DFT results

Compound	Method	Remark	Result
an O vacancy in amorphous In-Al oxide (In:Al = 2:1)	HSE06	a learned potential made the glass; not checked against measurements; the RPA puts such levels lower in energy; leaves out sites that trap nothing; some of its traps are shallow in r2SCAN, and may ionise in a larger cell	standard deviation over sites of the Fermi level at which charge states +2 and 0 have equal formation energy 0.43 eV; σ of ε(+2/0) over sites, after any downhill hop at each charge 0.22 eV; std. dev. over sites of the (+2/0) charge-state transition level, both charges at a fixed site 0.27 eV
H_i defect in amorphous In-Sn-Zn oxide, cation ratio In:Sn:Zn = 3:1:2	DD-PBE0	a learned potential made the glass; not checked against measurements; some of its traps are shallow in r2SCAN, and may ionise in a larger cell	standard deviation over sites of the Fermi level at which charge states +1 and -1 have equal formation energy 0.15 eV; σ of ε(+1/-1) over sites, after any downhill hop at each charge 0.14 eV
H-occupied O vacancy in amorphous In-Mg oxide with In:Mg = 5:1	HISS	a learned potential made the glass; not checked against measurements; only 6 of 12 sites gave a value; leaves out sites that trap nothing; some of its traps are shallow in r2SCAN, and may ionise in a larger cell	standard deviation over sites of the Fermi level at which charge states +1 and -1 have equal formation energy 0.36 eV; σ of ε(+1/-1) over sites, after any downhill hop at each charge 0.42 eV
vacancy-trapped H atom on an O site in amorphous In–Ga–Sn–Zn–O, In:Ga:Sn:Zn = 2:1:1:2	DD-PBE0	a learned potential made the glass; not checked against measurements; some of its traps are shallow in r2SCAN, and may ionise in a larger cell; at some sites another trap is over 1 eV lower	standard deviation over sites of the Fermi level at which charge states +1 and -1 have equal formation energy 0.30 eV; σ of ε(+1/-1) over sites, after any downhill hop at each charge 0.32 eV
interstitial H in amorphous In-La oxide (In:La = 5:1)	HISS	a learned potential made the glass; not checked against measurements	standard deviation across defect sites of the +1/-1 thermodynamic transition level (non-hydride configurations excluded at charge -1) 0.31 eV
H_i defect in amorphous In-W-Zn oxide, cation ratio In:W:Zn = 3:1:2	HSE06	a learned potential made the glass; not checked against measurements; the RPA puts such levels lower in energy; single trapped electrons weren't searched, and may be lower in hybrids	standard deviation over sites of the Fermi level at which charge states +1 and -1 have equal formation energy 0.24 eV; σ of ε(+1/-1) over sites, after any downhill hop at each charge 0.25 eV; standard deviation across defect sites of the +1/-1 thermodynamic transition level (non-hydride configurations excluded at charge -1) 0.22 eV
interstitial H in amorphous In-Al-Zn oxide (In:Al:Zn = 3:1:2)	HSE06	a learned potential made the glass; not checked against measurements; the RPA puts such levels lower in energy; some of its traps are shallow in r2SCAN, and may ionise in a larger cell	standard deviation over sites of the Fermi level at which charge states +1 and -1 have equal formation energy 0.21 eV; σ of ε(+1/-1) over sites, after any downhill hop at each charge 0.18 eV
missing oxygen atom in amorphous In-Si oxide with an In-to-Si atomic ratio of 5:1	DD-PBE0	a learned potential made the glass; not checked against measurements; leaves out sites that trap nothing; some of its traps are shallow in r2SCAN, and may ionise in a larger cell	standard deviation over sites of the Fermi level at which charge states +2 and 0 have equal formation energy 0.53 eV; σ of ε(+2/0) over sites, after any downhill hop at each charge 0.47 eV; std. dev. over sites of the (+2/0) charge-state transition level, both charges at a fixed site 0.54 eV
an O vacancy in amorphous InGaZnO4 of low density (5.24 g/cm³)	r2SCAN	a learned potential made the glass; not checked against measurements; the RPA puts such levels lower in energy	standard deviation over sites of the Fermi level at which charge states +2 and 0 have equal formation energy 0.37 eV; σ of ε(+2/0) over sites, after any downhill hop at each charge 0.23 eV
V_OH defect (one H inside an O vacancy) in a-In-Ga-Sn-O with In:Ga:Sn = 1:1:1	HISS	a learned potential made the glass; not checked against measurements; some of its traps are shallow in r2SCAN, and may ionise in a larger cell; at some sites another trap is over 1 eV lower	standard deviation over sites of the Fermi level at which charge states +1 and -1 have equal formation energy 0.31 eV; σ of ε(+1/-1) over sites, after any downhill hop at each charge 0.38 eV
an O vacancy holding one H in amorphous In-W oxide (In:W = 14:1)	HISS	a learned potential made the glass; not checked against measurements; single trapped electrons weren't searched, and may be lower in hybrids; some of its traps are shallow in r2SCAN, and may ionise in a larger cell; leaves out sites that trap nothing; at some sites another trap is over 1 eV lower	standard deviation over sites of the Fermi level at which charge states +1 and -1 have equal formation energy 0.32 eV; σ of ε(+1/-1) over sites, after any downhill hop at each charge 0.28 eV
missing oxygen atom in amorphous Ga-Sn oxide with an Ga-to-Sn atomic ratio of 1:1	r2SCAN	a learned potential made the glass; not checked against measurements; the RPA puts such levels lower in energy; some of its traps are shallow in r2SCAN, and may ionise in a larger cell; at some sites another trap is over 1 eV lower	standard deviation over sites of the Fermi level at which charge states +2 and 0 have equal formation energy 0.55 eV; σ of ε(+2/0) over sites, after any downhill hop at each charge 0.56 eV; std. dev. over sites of the (+2/0) charge-state transition level, both charges at a fixed site 0.46 eV
interstitial H in amorphous In-Ti oxide (In:Ti = 5:1)	HISS	a learned potential made the glass; not checked against measurements; single trapped electrons weren't searched, and may be lower in hybrids	standard deviation across defect sites of the +1/-1 thermodynamic transition level (non-hydride configurations excluded at charge -1) 0.17 eV
O_i in a-In-Zn-O (In:Zn = 2:1)	DD-PBE0	a learned potential made the glass; not checked against measurements, and a related check on crystals missed	standard deviation over sites of the Fermi level at which charge states 0 and -2 have equal formation energy 0.18 eV
O_i defect in amorphous In-Ga-Zn oxide, cation ratio In:Ga:Zn = 3:1:1	r2SCAN	a learned potential made the glass; not checked against measurements, and a related check on crystals missed	standard deviation over sites of the Fermi level at which charge states 0 and -2 have equal formation energy 0.19 eV; SD over sites of the (0/-2) CTL above the VBM 0.17 eV
interstitial H in amorphous In-Ga-Zn oxide (In:Ga:Zn = 4:1:1)	DD-PBE0	a learned potential made the glass; not checked against measurements	standard deviation across defect sites of the +1/-1 thermodynamic transition level (non-hydride configurations excluded at charge -1) 0.18 eV